First-principles data

- BeAl2SiN4 (I-42m): DFT-r2SCAN energy separation ΔE to the next valence band 0.00 eV
- LaMgNiAl (Amm2): DFT-r2SCAN elastic constant C$_{11}$ 101 GPa, elastic constant C$_{12}$ 53.4 GPa, elastic constant C$_{13}$ 43.0 GPa, elastic constant C$_{22}$ 122 GPa, elastic constant C$_{23}$ 47.5 GPa, elastic constant C$_{33}$ 88.3 GPa